Calculated properties

CH3NHCCH2(ads) on Rh(111) by rev-vdW-DF2 → smallest bond length between C of the adsorbate and Rh of the surface 2.02 Å, smallest bond length between N of the adsorbate and Rh of the surface 2.14 Å, length of the C–C bond in the adsorbed state 1.42 Å, length of the longest C-N bond within the adsorbed species 1.48 Å